First-principles data

With r²SCAN, we obtain for cubic Ti6AuBi in Pm-3 a density of 8.27 g/cm³, a decomposition energy ΔE_d (compound minus competing phases) of 15 meV atom⁻¹, an atomization energy per atom of 4.50 eV atom⁻¹ and a density of states at the Fermi level of 0.76 per eV per atom.
With r²SCAN, we obtain for rhombohedral sodium tribromide in R-3m a static dielectric constant ε_0 of 9.4.
With r²SCAN, we obtain for La3AgSnS7 in P63 an atomic volume of 24.0 Å³ per atom.
With HSE06, we obtain for tetragonal Zn3Te2I2 in P-4m2 a computed direct gap E_g^dir of 2.73 eV.